First-principles data

Q: What does HSE06+D3 give for In<sub>2</sub>Ag<sub>2</sub>GeSe<sub>6</sub> [Cc, no. 9]?
A: The formation energy is -0.44 eV atom⁻¹.

Task: estimate the DFT-r2SCAN result for witherite (BaCO3) [Pnma].
Answer: formation energy -2.43 eV atom⁻¹
Experiment gives BaCO3 (Pnma) a formation enthalpy of -2.5144 eV/atom (witherite, 298 K).

Task: estimate the DFT (LDA) result for scheelite-type sodium periodate.
Answer: formation energy -0.87 eV atom⁻¹
In experiments on NaIO4 (I41/a), the formation enthalpy is -429.3 kJ/mol (298.15 K).

Q: What does BEEF-vdW give for Bi3(TeO6)(BO3) [P63]?
A: The formation energy is -1.46 eV atom⁻¹.

Task: estimate the DFT-HSE06 result for dysprosium arsenide (DyAs) [Fm-3m, no. 225].
Answer: formation energy -1.76 eV atom⁻¹
In the lab, it shows a formation enthalpy of -78.1 kcal/mol (NaCl structure).

Q: What does DFT-r2SCAN give for magnesium thiogallate (MgGa<sub>2</sub>S<sub>4</sub>) [C2/c, no. 15]?
A: The formation energy is -1.08 eV atom⁻¹.

Task: estimate the BEEF-vdW result for rock-salt thorium monocarbide [Fm-3m, no. 225].
Answer: formation energy -0.32 eV atom⁻¹
Measurements on ThC (Fm-3m) find a formation enthalpy of -29.6 kcal/mol (298.15 K, combustion calorimetry).

Q: What does BLYP give for ZnLa<sub>2</sub>BaO<sub>5</sub> [I4/mcm, no. 140]?
A: The formation energy is -2.90 eV atom⁻¹.

Task: estimate the HSEsol result for δ-AuSn [P63/mmc].
Answer: formation energy -0.15 eV atom⁻¹
When it is measured, the formation enthalpy is -30.5 kJ/mol (hexagonal, 298 K).

Task: estimate the DFT-PBEsol result for iridium trisilicide (IrSi<sub>3</sub>) [P6<sub>3</sub>mc, no. 186].
Answer: formation energy 0.02 eV atom⁻¹

Task: estimate the LAK result for kagome Sn<sub>2</sub>Fe<sub>3</sub>.
Answer: formation energy 0.21 eV atom⁻¹

Task: estimate the vdW-DF3-opt2 result for CaCu5-type lanthanum pentanickel.
Answer: formation energy -0.30 eV atom⁻¹
When it is measured, the formation enthalpy is -157.8 kJ/mol (298 K, direct reaction calorimetry).

Task: estimate the r2SCAN+D4 result for tetragonal zinc phosphide.
Answer: formation energy -0.27 eV atom⁻¹
In the lab, it shows a formation enthalpy of -38 kcal/mol, or -0.33 eV/atom (298 K).

Task: estimate the rev-vdW-DF2 result for rock-salt silver(I) bromide.
Answer: formation energy -0.31 eV atom⁻¹
In the lab, it shows a formation enthalpy of -100.4 kJ/mol (bromargyrite, 298 K).

Q: What does MS2 give for Ta<sub>2</sub>Rb<sub>3</sub>AsS<sub>11</sub> [Cc, no. 9]?
A: The formation energy is -0.92 eV atom⁻¹.

Q: What does PBE0 give for B20 FeGe [P213]?
A: The formation energy is 0.12 eV atom⁻¹.